Simulation summary

* disilicon dinitride oxide (Si2N2O) in Cmc21, +3% (010) biaxial strain, out-of-plane dimension fixed: HSE06 computed energy band gap 5.82 eV
* Mo3WO12, two-dimensional (2D) nanosheet, uniaxial strain of +1% in the sheet plane, transverse to the shortest primitive vector: HSEsol (remark: doubtful) ionization energy 9.08 eV
* Ga4TeSe2S in P3m1: SevenNet-l3i5+D3(BJ) (machine-learned potential) mean atomic volume 25.4 Å^3/atom
* Co3Fe3Mn2 in Pmm2, uniaxial strain ∥ [100]: +2.4%: PBEsol (remark: doubtful) net magnetic moment μ 0.35 Bohr magnetons per atom
* SbO2 in Pna21: PBE energy relative to the C2/c phase 1.51 meV per atom
* Zr3S4Se2, two-dimensional (2D) nanosheet: HSE06 electron affinity 4.99 eV
* bcc iridium: WC DOS within ~0.2 eV of E_F 1.809 states/eV per atom, Fermi-surface average of v_F 3.776 10⁵ m/s, spin polarization near the Fermi level -14.63 %, maximum local spin moment 0.477 μ_B
* Ti2ZrSrBa2O9 in Cmmm: MACE-MPA-0 (machine-learned potential) mean atomic volume 13.6 Å^3/atom
* diniobium pentoxide (Nb2O5) in P2/m, uniaxial strain ∥ [010]: -1%: PBEsol harmonic average of the effective mass of holes over crystal directions 1.854 m_0, strain energy per atom 1.846 meV per atom, uniaxial stress σ (positive in tension) -3.994 GPa
* Ta2SrBa3O9 in P-3m1, +2% (11-20) biaxial strain, out-of-plane dimension fixed: AM05 electron effective mass 0.73 m_0
* Nb2Ta2TiN5 in R-3m: vdW-DF-cx mean atomic volume 10.4 Å^3/atom
* TlKH4N2 in Pm: PBEsol computed minimum vertical band gap 1.408 eV